DFT results

At the r2SCAN level, Zr2Pd2In (P4/mbm) (remark: metallic, and in good metals electrons carry most of the heat) shows a K/G of 2.65, a longitudinal elastic wave velocity (v_l) of 4.88 km/s, a v_t of 2.45 km/s, a mean sound velocity v_m of 2.74 km/s, a Θ_D of 305 K and a κ_ph,min of 0.76 W/mK.

According to r²SCAN+rVV10, Cs2 Mn1 S4 Si1 (Fddd, no. 70) has a net magnetic moment μ of 0.00 Bohr magnetons per atom.

According to r²SCAN+rVV10, Tl3Er3US8 (R-3m) has a total magnetic moment without the 4f contribution of 2 μB per formula unit and a magnetization μ₀M without 4f moments of 0.058 T.

At the r²SCAN+U level, sodium cobalt phosphate (NaCoPO4) (P2_1/c, no. 14) shows an elastic constant C44 of 27.1 GPa, an elastic constant C55 of 23.8 GPa, an elastic constant C66 of 15.7 GPa, an elastic constant C15 of -2.8 GPa, an elastic constant C25 of 3.6 GPa and an elastic constant C35 of 0.6 GPa.

At the r2SCAN level, Cr5 Mo4 (I4/mmm, no. 139) shows a DOS(E_F) of 0.27 per eV per atom.

According to r2SCAN, Mg2 Ni1 Ru1 Sb2 (Ibam, no. 72) has a lightness (L*) of 65, an a* of 3, a b* of -2 and a C* of 4.

According to r²SCAN+U, PbMn7O12 (Im-3) has an optical dielectric constant (real part, 633 nm) of 3.6 and an imaginary permittivity ε″ at 633 nm of 3.6.

According to r2SCAN, Pt9ZnAl2 (P4/mmm) has a mean ε2 over 800–2500 nm (interband only, no Drude term) of 25.

At the r2SCAN level, C1 Ge2 Mo2 Y2 (C2/m, no. 12) shows a worst-axis resistivity scaling figure of merit ρ_0 × λ of 44.3 ×10⁻¹⁶ Ω m².

At the r²SCAN+rVV10 shifted to the HSE06 gap level, C4H14MnN8O6 (P-1, no. 2) shows a 589 nm refractive index along an indicatrix axis inclined at 15° to b of 1.47, a principal index of refraction at λ = 589 nm with vibration direction 27° from c of 1.83 and a 589 nm refractive index along an indicatrix axis inclined at 39° to a of 2.24.

At the r²SCAN shifted to the HSE06 gap level, Ga2 P2 Sr1 (P2/m, no. 10) shows a static refractive index n(0) of 3.17, an electronic part of the relative permittivity (ε_el) of 10.1, a n(589 nm) of 3.74, a long-wavelength refractive-index anisotropy of 0.040, a double refraction for 589 nm light of 0.238 and a photon energy hν at the 1 per micron onset of direct absorption of 1.81 eV.

According to r2SCAN, C1 Ga1 Mn2 (R-3m, no. 166) has a V_zz(Mn) of -1.14 ×10²¹ V/m², a manganese electric field gradient (EFG) asymmetry parameter of 0.00, a magnitude of the Mn quadrupole coupling constant of 9.09 MHz, a highest pure quadrupole resonance frequency of manganese of 2.73 MHz, a V_zz(Ga) of -10.1 ×10²¹ V/m² and a gallium electric field gradient (EFG) asymmetry parameter of 0.00.

At the r2SCAN level, Pt2 Ru3 V3 (Pmmm, no. 47) shows a DOS(E_F) of 0.60 per eV per atom.

At the r2SCAN level, Sc8In (I4/mmm) shows a V_zz(In) of -6.32 ×10²¹ V/m², an indium electric field gradient (EFG) asymmetry parameter of 0.00, a magnitude of the In quadrupole coupling constant of 118 MHz and a highest pure quadrupole resonance frequency of indium of 19.7 MHz.

At the r2SCAN level, Al2 Ni1 Pt8 (C2/m, no. 12) shows an atomic volume of 14.6 Å^3/atom.

At the r2SCAN level, Au1 Nb1 S2 (P6_3/mmc, no. 194) shows a V_zz(Nb) of -5.96 ×10²¹ V/m², a niobium electric field gradient (EFG) asymmetry parameter of 0.00, a magnitude of the Nb quadrupole coupling constant of 46.1 MHz, a highest pure quadrupole resonance frequency of niobium of 7.68 MHz, a V_zz(S) of 5.38 ×10²¹ V/m² and a sulfur electric field gradient (EFG) asymmetry parameter of 0.00.